According to rev-vdW-DF2, the reaction AlH3(N(CH3)3)* → AlH3* + N(CH3)3* on Ir(111) precovered with 2.5 Me-amd per nm² (1.61 nm² cell, Me-amd: N,N'-dimethylacetamidinate) (remark: this method missed its lab check on clean surfaces' barriers; the barrier may be too high, as the path starts above the reactants' lowest state) has an apparent activation barrier, referenced to the gas-phase reactant of -1.98 eV. According to optB88-vdW//rev-vdW-DF2, the bond-breaking step CH3CH2OH* → CH3CHOH* + H* on chlorine-precovered ruthenium (0001), 5.9 Cl nm⁻² (1.02 nm² cell) (remark: the same calculation in rev-vdW-DF2 missed its lab check on clean surfaces' barriers; any barrier to entering the layer is left out) has an apparent activation barrier, referenced to the gas-phase reactant of -0.08 eV.